strontium lanthanum nickel oxide (SrLaNiO₄) (I4mm, No. 107); r2SCAN+rVV10 (remark: the magnetic order is undecided); magnetic moment: 0.00 Bohr magnetons per atom
iron tungsten oxide (Fe₂W₂O₉) (I4/m, No. 87); PBE; magnetic moment: 0.00 Bohr magnetons per atom
HfOs₂ intermetallic (Fd-3m, No. 227); PBE; magnetic moment: 0.00 Bohr magnetons per atom
PrNiO3 (Pnma); r2SCAN (remark: 4f moments left out); magnetic moment: 0.00 Bohr magnetons per atom
Sr3La2Al2O9 (I4/mmm); r2SCAN; magnetic moment: 0.00 Bohr magnetons per atom
barium osmium oxide (Ba₂OsO₅) (P4/mmm, No. 123); r2SCAN; magnetic moment: 0.00 Bohr magnetons per atom
F3 Na3 Ni2 O8 S2 (Fmm2, No. 42); r2SCAN; magnetic moment: 0.00 Bohr magnetons per atom
Cs2WO2F4 (C2/m); r2SCANh; magnetic moment: 0.00 Bohr magnetons per atom
Rb4Sr(O2)3 (P3); r2SCAN; magnetic moment: 0.00 Bohr magnetons per atom
dolomite-type barium titanium borate; r2SCAN+rVV10; magnetic moment: 0.00 Bohr magnetons per atom
C3 N2 S6 (P1, No. 1); r2SCAN+D4; magnetic moment: 0.00 Bohr magnetons per atom
BaPtSn intermetallic (P2₁3, No. 198); r2SCAN; magnetic moment: 0.00 Bohr magnetons per atom
Li3Ca4C6N3(CN2) (Cm); r2SCAN; magnetic moment: 0.00 Bohr magnetons per atom
RuOF3 (Cc); r2SCAN; magnetic moment: 0.00 Bohr magnetons per atom
ThRu₂Sn intermetallic (Fm-3m, No. 225); r2SCAN; magnetic moment: 0.00 Bohr magnetons per atom
NaSnSb (P3m1); r2SCAN; magnetic moment: 0.00 Bohr magnetons per atom